tetragonal LaRu2Cd2B in P4/mmm ((001) biaxial strain, ε_∥ = +4.5%, ε_⊥ = 0) was studied in PBE, where its DOS near E_F (about ±0.2 eV) equals 0.620 states/eV per atom. Within PBE, an ultrathin sheet of NiBi2Te4 is found to have a DOS near E_F (about ±0.2 eV) of 0.702 states/eV per atom. Within PBEsol, hexagonal ZnSnN2 in P-6m2 (under uniaxial strain of +2% in the [1-100] direction) (remark: doubtful) is found to have a DOS near E_F (about ±0.2 eV) of 0.110 states/eV per atom. rhombohedral ordered Sn0.25Si0.75 in R-3m was studied in PBEsol, where its DOS near E_F (about ±0.2 eV) equals 0.518 states/eV per atom and its average Fermi velocity equals 7.940 10⁵ m/s. Within rev-vdW-DF2, tetragonal Sb2RhCoO6 in P4mm is found to have a DOS near E_F (about ±0.2 eV) of 0.468 states/eV per atom. Within PBE+D3(BJ), orthorhombic AuCuSn8 in C222 (under uniaxial strain of +1% in the [010] direction) is found to have a DOS near E_F (about ±0.2 eV) of 0.436 states/eV per atom, a strain energy of 0.361 meV per atom and a uniaxial stress (+ tensile, − compressive) of 0.546 GPa. Within MS2, rhombohedral ZnRuP2 in R3m is found to have a DOS near E_F (about ±0.2 eV) of 0.684 states/eV per atom and an average Fermi velocity of 3.789 10⁵ m/s. Within RPBE, tetragonal CdCoO2 in P4/mmm (remark: not the ground state) is found to have a DOS near E_F (about ±0.2 eV) of 0.907 states/eV per atom, an average Fermi velocity of 1.171 10⁵ m/s, a spin polarisation in the vicinity of the Fermi level of -97.96 % and a maximum local spin moment of 2.549 μ_B.